HSE06 on r²SCAN geometries run on amorphous mixed oxide of indium, gallium and zinc in the atomic proportions 2:3:1, Zn atom (bonded to 5 O; 2.77 Å from the defect) at interstitial H (charge +1; as a hydroxyl; nearest metals Ga at 2.4 Å, Zn at 2.8 Å, In at 2.8 Å, In at 3.4 Å and In at 3.5 Å) (remark: such values missed their lab check; a learned potential made the glass) finished: ⁶⁷Zn quadrupolar coupling constant C_Q = -34.7 MHz
r2SCAN run on InGaZnO4 in the amorphous phase, Zn atom (bonded to 5 O at 2.01 to 2.23 Å), non-defective cell, melt-quench realization 5 (remark: such values missed their lab check; a learned potential made the glass) finished: ⁶⁷Zn quadrupolar coupling constant C_Q = 17.8 MHz, η (EFG) = 0.47
HSE06 on r²SCAN geometries run on amorphous mixed oxide of indium, gallium and zinc in the atomic proportions 1:3:6, Zn atom (bonded to 4 O; 3.78 Å from the defect) at an O vacancy (charge +2; the missing O was bonded to 2 Ga and 2 Zn; nearest metals Zn at 2.4 Å, Ga at 2.4 Å, Zn at 2.5 Å, Ga at 3.0 Å and Zn at 3.1 Å) (remark: such values missed their lab check; a learned potential made the glass) finished: ⁶⁷Zn quadrupolar coupling constant C_Q = 26.6 MHz
r2SCAN run on amorphous mixed oxide of indium, gallium and zinc in the atomic proportions 3:2:1, Zn atom (bonded to 5 O at 1.93 to 2.21 Å), non-defective cell, melt-quench realization 1 (remark: such values missed their lab check; a learned potential made the glass) finished: ⁶⁷Zn quadrupolar coupling constant C_Q = -16.6 MHz, η (EFG) = 0.74
HSE06 on r²SCAN geometries run on amorphous mixed oxide of indium, gallium and zinc in the atomic proportions 1:4:1, Zn atom (bonded to 5 O; 3.76 Å from the defect) at interstitial H (charge +1; as a hydroxyl; nearest metals Ga at 2.5 Å, In at 2.7 Å, Ga at 2.8 Å, In at 3.1 Å and Ga at 3.2 Å) (remark: such values missed their lab check; a learned potential made the glass; the sign means little, as η is near 1) finished: ⁶⁷Zn quadrupolar coupling constant C_Q = -26.6 MHz
r2SCAN run on amorphous In-Ga-Zn oxide (In:Ga:Zn = 2:1:2), Zn atom (bonded to 4 O at 1.91 to 2.06 Å), defect-free, quenched sample 3 (remark: such values missed their lab check; a learned potential made the glass) finished: ⁶⁷Zn quadrupolar coupling constant C_Q = 19.7 MHz, η (EFG) = 0.56
LAK on r²SCAN geometries run on amorphous In-Ga-Zn oxide (In:Ga:Zn = 5:1:6), Zn atom (bonded to 4 O; 3.13 Å from the defect) at interstitial H (charge +1; as a hydroxyl; nearest metals Zn at 2.3 Å, Zn at 2.5 Å, In at 2.5 Å, In at 2.7 Å and In at 2.9 Å) (remark: such values missed their lab check; a learned potential made the glass) finished: ⁶⁷Zn quadrupolar coupling constant C_Q = -17.6 MHz
r2SCAN run on In-Zn-O in the amorphous phase (In:Zn at. ratio 1:5), Zn atom (bonded to 4 O; 3.65 Å from the defect) at an O vacancy (charge +2; the missing O was bonded to 3 In; nearest metals In at 2.1 Å, In at 2.3 Å, In at 2.9 Å, Zn at 2.9 Å and Zn at 3.1 Å) (remark: such values missed their lab check; a learned potential made the glass; includes a lasting rearrangement of the glass; the sign means little, as η is near 1) finished: ⁶⁷Zn quadrupolar coupling constant C_Q = 22.1 MHz, η (EFG) = 0.91
r2SCAN run on amorphous mixed oxide of indium, gallium and zinc in the atomic proportions 1:1:2, Zn atom (bonded to 3 O; to 4 O without the defect; 2.57 Å from the defect) at an O vacancy holding one H (charge -1; as H on metal; the missing O was bonded to 2 In and 2 Zn; nearest metals In at 1.7 Å, Zn at 1.9 Å, Zn at 2.0 Å, Zn at 2.6 Å and Zn at 3.3 Å) (remark: such values missed their lab check; a learned potential made the glass; it may ionize in a larger cell; metals trap two of the electrons, and in HSE06 such forms are almost never as stable as charge +1; includes a lasting rearrangement of the glass) finished: ⁶⁷Zn quadrupolar coupling constant C_Q = 56.0 MHz, η (EFG) = 0.16
HSE06 on r²SCAN geometries run on In-Zn-O in the amorphous phase (In:Zn at. ratio 1:2), Zn atom (bonded to 4 O; 3.91 Å from the defect) at interstitial H (charge +1; as a hydroxyl; nearest metals Zn at 2.4 Å, Zn at 2.6 Å, Zn at 2.6 Å, Zn at 2.6 Å and Zn at 2.7 Å) (remark: such values missed their lab check; a learned potential made the glass; the structure isn't a minimum in HSE06) finished: ⁶⁷Zn quadrupolar coupling constant C_Q = -22.2 MHz
r2SCAN run on amorphous mixed oxide of indium, gallium and zinc in the atomic proportions 4:2:3, Zn atom (bonded to 4 O at 1.95 to 2.01 Å), non-defective cell, melt-quench realization 6 (remark: such values missed their lab check; a learned potential made the glass) finished: ⁶⁷Zn quadrupolar coupling constant C_Q = 10.7 MHz, η (EFG) = 0.81
LAK on r²SCAN geometries run on amorphous mixed oxide of indium, gallium and zinc in the atomic proportions 2:1:1, Zn atom (bonded to 4 O; 3.80 Å from the defect) at an O vacancy (charge +2; the missing O was bonded to 3 In; nearest metals In at 2.2 Å, In at 2.5 Å, Ga at 2.7 Å, Zn at 2.7 Å and Zn at 2.8 Å) (remark: such values missed their lab check; a learned potential made the glass; includes a lasting rearrangement of the glass) finished: ⁶⁷Zn quadrupolar coupling constant C_Q = 18.8 MHz
HSE06 on r²SCAN geometries run on In-Zn-O in the amorphous phase (In:Zn at. ratio 1:3), Zn atom (bonded to 4 O at 1.97 to 2.08 Å), non-defective cell, melt-quench realization 2 (remark: such values missed their lab check; a learned potential made the glass) finished: ⁶⁷Zn quadrupolar coupling constant C_Q = 14.2 MHz
HSE06 on r²SCAN geometries run on In-Zn-O in the amorphous phase (In:Zn at. ratio 1:1), Zn atom (neighbours O at 1.91, 1.94, 2.03 and 2.03 Å; nearest metal Zn at 2.94 Å; 4.0 Å from the defect) at an O vacancy (charge +2; the missing O was bonded to 4 In; nearest metals In at 2.1 Å, In at 2.3 Å, In at 2.6 Å, In at 2.7 Å and Zn at 3.0 Å) (remark: such values missed their lab check; a learned potential made the glass; includes a lasting rearrangement of the glass) finished: ⁶⁷Zn quadrupolar coupling constant C_Q = 35.2 MHz, η (EFG) = 0.24
LAK on r²SCAN geometries run on amorphous mixed oxide of indium, gallium and zinc in the atomic proportions 1:3:2, Zn atom (bonded to 4 O and 1 H; to 4 O without the defect; 2.06 Å from the defect) at interstitial H (charge -1; as H on metal; nearest metals Zn at 1.7 Å, Zn at 2.1 Å, Ga at 2.5 Å, In at 3.2 Å and Zn at 3.4 Å) (remark: such values missed their lab check; a learned potential made the glass; usually not the lowest form at this charge) finished: ⁶⁷Zn quadrupolar coupling constant C_Q = 18.2 MHz
r2SCAN run on amorphous In-Ga-Zn oxide (In:Ga:Zn = 1:1:4), Zn atom (bonded to 4 O; 2.15 Å from the defect) at an O vacancy (charge +2; the missing O was bonded to 1 In, 1 Ga and 2 Zn; nearest metals Ga at 2.0 Å, Zn at 2.1 Å, Zn at 2.6 Å, In at 2.7 Å and Zn at 3.2 Å) (remark: such values missed their lab check; a learned potential made the glass; includes a lasting rearrangement of the glass) finished: ⁶⁷Zn quadrupolar coupling constant C_Q = 35.7 MHz, η (EFG) = 0.55
HSE06 on r²SCAN geometries run on amorphous mixed oxide of indium, gallium and zinc in the atomic proportions 3:1:1, Zn atom (bonded to 5 O; 2.28 Å from the defect) at interstitial H (charge -1; as a hydroxyl; nearest metals Zn at 2.3 Å, Zn at 2.4 Å, Ga at 2.5 Å, Ga at 2.6 Å and In at 2.6 Å) (remark: such values missed their lab check; a learned potential made the glass; it may ionize in a larger cell; metals trap two of the electrons, and in HSE06 such forms are almost never as stable as charge +1) finished: ⁶⁷Zn quadrupolar coupling constant C_Q = -14.1 MHz
HSE06 on r²SCAN geometries run on amorphous mixed oxide of indium, gallium and zinc in the atomic proportions 3:1:2, Zn atom (bonded to 4 O; 3.84 Å from the defect) at an O vacancy (charge 0; the missing O was bonded to 1 In, 1 Ga and 2 Zn; nearest metals Ga at 1.7 Å, In at 1.9 Å, Zn at 2.4 Å, Zn at 2.9 Å and Zn at 2.9 Å) (remark: such values missed their lab check; a learned potential made the glass; includes a lasting rearrangement of the glass) finished: ⁶⁷Zn quadrupolar coupling constant C_Q = 22.9 MHz
r2SCAN run on amorphous mixed oxide of indium, gallium and zinc in the atomic proportions 5:1:3, Zn atom (bonded to 4 O at 1.93 to 2.08 Å), non-defective cell, melt-quench realization 3 (remark: such values missed their lab check; a learned potential made the glass) finished: ⁶⁷Zn quadrupolar coupling constant C_Q = 23.2 MHz, η (EFG) = 0.76
HSE06 on r²SCAN geometries run on amorphous Ga-Zn oxide (Ga:Zn = 1:5), Zn atom (bonded to 4 O; 2.83 Å from the defect) at an O vacancy (charge 0; the missing O was bonded to 1 Ga and 2 Zn; nearest metals Ga at 1.6 Å, Zn at 1.7 Å, Zn at 2.4 Å, Zn at 2.8 Å and Zn at 2.8 Å) (remark: such values missed their lab check; a learned potential made the glass) finished: ⁶⁷Zn quadrupolar coupling constant C_Q = 17.5 MHz
LAK on r²SCAN geometries run on amorphous In-Ga-Zn oxide (In:Ga:Zn = 2:2:1), Zn atom (bonded to 4 O at 1.91 to 2.07 Å), defect-free, quenched sample 8 (remark: such values missed their lab check; a learned potential made the glass) finished: ⁶⁷Zn quadrupolar coupling constant C_Q = 20.0 MHz
r2SCAN run on amorphous In-Ga-Zn oxide (In:Ga:Zn = 10:1:1), Zn atom (bonded to 4 O; 3.24 Å from the defect) at interstitial H (charge -1; as a hydroxyl; nearest metals In at 2.6 Å, Ga at 2.7 Å, In at 2.7 Å, In at 3.1 Å and Zn at 3.2 Å) (remark: such values missed their lab check; a learned potential made the glass; metals trap two of the electrons, and in HSE06 such forms are almost never as stable as charge +1; includes a lasting rearrangement of the glass) finished: ⁶⁷Zn quadrupolar coupling constant C_Q = 18.6 MHz, η (EFG) = 0.77